| compound | space group | theory | remark | result |
|---|---|---|---|---|
| CrIr | Pmma, no. 51 | r2SCAN | - | DOS at E<sub>F</sub> with SOC 0.52 per eV per atom; cohesive energy E<sub>c</sub> including the spin-orbit interaction 5.19 eV per atom |
| PuIr6Si4 | P-6m2 | r2SCAN | - | DOS at E<sub>F</sub> with SOC 0.47 per eV per atom |
| Rb<sub>2</sub>TmTe<sub>3</sub>O<sub>12</sub> | R-3m, no. 166 | r2SCAN | 4f levels left out | DOS at E<sub>F</sub> with SOC 0.32 per eV per atom |
| La2PtAg3 | Pmm2 | r2SCAN | - | DOS at E<sub>F</sub> with SOC 0.74 per eV per atom |
| MgRhAuZn | F-43m, no. 216 | r2SCAN | - | DOS at E<sub>F</sub> with SOC 0.56 per eV per atom |
| Ce<sub>5</sub>NiPb<sub>3</sub> | P6<sub>3</sub>/mcm, no. 193 | r2SCAN | - | DOS at E<sub>F</sub> with SOC 0.84 per eV per atom |
| HfPd<sub>6</sub>Cu<sub>2</sub> | C2/m, no. 12 | r2SCAN | - | DOS at E<sub>F</sub> with SOC 0.33 per eV per atom |
| NaHg5 | Cmmm | r2SCAN | - | DOS at E<sub>F</sub> with SOC 0.33 per eV per atom |